DFT results

According to DFT-r2SCAN, rhombohedral Ti2B2H3 in R-3m has a formation energy of -0.57 eV atom⁻¹.
At the DFT-r2SCAN level, monoclinic BaFeCuAs2 in P2_1/c shows a ρ_calc of 6.29 g cm⁻³, a cohesive energy of the solid of 3.96 eV atom⁻¹ and a total DOS at the Fermi energy of 0.08 per eV per atom.
At the DFT-r2SCAN level, Al2SiO5 in P21/m shows a ρ_calc of 3.07 g cm⁻³, a ΔE vs. competing phases of 12 meV atom⁻¹ and a cohesive energy of the solid of 6.45 eV atom⁻¹. In experiments on Al2SiO5 (β), the density is 3.25 g/cm³.
According to DFT-PBE, orthorhombic Cr2F5 (chromium(II,III) fluoride) in Imma has a calculated minimum direct band gap of 1.36 eV.
According to r2SCAN+U, cubic Sc2V2O7 in Fd-3m has a net magnetic moment μ of 0.18 μB per atom.
At the r2SCAN+rVV10 level, trigonal Li4CaCdO4 in P-3m1 shows a formation energy of -2.10 eV atom⁻¹.
According to DFT-HSE06, Li2Zr2CN2 in R-3m has a calculated band gap of 0.47 eV.
At the r2SCAN+rVV10 level, trigonal Cs8Fe2O3Te4 in P-3m1 shows a net magnetic moment μ of 0.00 μB per atom.
At the r2SCAN+rVV10 level, monoclinic Cu2PtCl4F2 in C2/m shows a volume of 20.2 Å³ per atom.
At the DFT-r2SCAN level, monoclinic Fe3NiAs4 in P2_1/m shows a ρ_calc of 7.74 g cm⁻³, a ΔE vs. competing phases of 38 meV atom⁻¹, a cohesive energy of the solid of 3.89 eV atom⁻¹ and a total DOS at the Fermi energy of 0.28 per eV per atom.
According to r2SCAN+rVV10, orthorhombic Ta8TeBr in Amm2 has a ρ_calc of 13.69 g cm⁻³, a ΔE vs. competing phases of 83 meV atom⁻¹, a cohesive energy of the solid of 7.21 eV atom⁻¹ and a total DOS at the Fermi energy of 0.79 per eV per atom.
At the DFT-r2SCAN level, HfPtCu in P4/nmm shows a formation energy of -0.75 eV atom⁻¹.
At the PBEsol+U+V level, O3-sodium ferrite (element: Fe) shows a mean Hubbard parameter U from linear-response calculations of 5.56 eV, an average intersite interaction V with the ligands from linear-response theory of 0.84 eV and a d-state share of the valence band edge calculated with PBEsol+U+V of 14 %.
At the DFT-r2SCAN level, Ba4TiP4 in P-43n shows a low-frequency dielectric constant of 18.6.
According to an optimally tuned hybrid (PBE-based), hexagonal Al(CO3)F in P-62c has a calculated difference between the minimum direct gap and the fundamental gap with the optimally tuned hybrid functional of 0.32 eV, a tuned percentage of short-range HF exchange of 41.7 % and a spread of the WF selected for tuning of 2.06 Å².
At the r2SCAN+U+rVV10 level, monoclinic Co2TiI7 in C2/m shows a ρ_calc of 5.25 g cm⁻³ and a ΔE vs. competing phases of 6 meV atom⁻¹.